DFT results

Task: estimate the DD-RSH-CAM result for Sb on Zn's site in MgZn3Se4 [P-43m] (an ordered alloy).
Answer: r_min(Sb–Se), charge state q = +3 2.51 Å, off-center distance of the Sb dopant, charge state +3 0.01 Å, r_min(Sb–Se), charge state q = +2 2.64 Å, off-center distance of the Sb dopant, charge state +2 0.01 Å, r_min(Sb–Se), charge state q = +1 2.73 Å and off-center distance of the Sb dopant, charge state +1 0.01 Å